Computed values

Compound  Space group  System  Theory  Remark  Result
La3InN  Cmcm  (011) surface  r2SCAN  -  workfunction 2.67 eV
tetragonal Ga2GeN4Zn  I-42m, no. 121  -  r2SCAN+rVV10  -  net magnetic moment μ 0.00 Bohr magnetons per atom
tetragonal O8SiZr3  I-42m, no. 121  compare: elements  RPBE  -  V0 (RPBE) 11.20 A^3/atom; RPBE formation energy -3.014 eV per atom
2H-BaNiO3  -  -  r2SCAN+U+rVV10  -  formation energy per atom -1.89 eV per atom
hexagonal AlAuS2  P63/mmc, no. 194  -  r2SCAN+rVV10  -  formation energy per atom -0.85 eV per atom
hexagonal Nd5Sb3  P63/mcm, no. 193  -  r2SCAN  4f levels left out  theoretical electronic band gap 0.00 eV
tetragonal Mg3RuSc2  P4/mmm, no. 123  -  r2SCAN+rVV10  -  G 37 GPa; E 93 GPa
Mn3Ni5  Cmmm  (221) surface  r2SCAN  on (221), N next to Mn, H to Mn and Ni  dissociation barrier of adsorbed NH3 (r2SCAN) 1.09 eV; NH3 dissociation barrier starting from the gas-phase molecule at the r2SCAN level 0.26 eV; dissociative chemisorption energy of NH3 with fragments on neighbouring sites at the r²SCAN level -1.34 eV; transition-state (TS) energy for NH3 splitting at the r2SCAN level 0.26 eV